Computed values

Q: What does SevenNet-l3i5 (machine-learned potential) give for tetragonal Sn3GeO8 (#121)?
A: The V/N is 11.3 Å³/atom.

Task: estimate the EAM (force field) result for monoclinic Ta3W4Ag (#6) (at 15 GPa).
Answer: V/N 16.0 Å³/atom

Q: What does PBEsol give for TiNbO4 (Cmmm)?
A: The V/N is 11.0 Å³/atom.

Task: estimate the vdW-DF-C09 result for PbBiSbTe4 (I-4m2).
Answer: V/N 35.4 Å³/atom

Q: What does r2SCAN give for CoAl3 (Pm-3m) (-3% uniaxial strain along [111])?
A: The V/N is 13.1 Å³/atom.

Q: What does r2SCAN give for monoclinic La4Y2O9 (#12) ((100) plane strained biaxially by -1.5%)?
A: The V/N is 15.2 Å³/atom.

Q: What does PBE+U give for orthorhombic Pb5TiV4O15 (#35)?
A: The V/N is 14.4 Å³/atom.

Q: What does PBEsol give for monoclinic YTl2GaSe4 (#10)?
A: The V/N is 26.0 Å³/atom.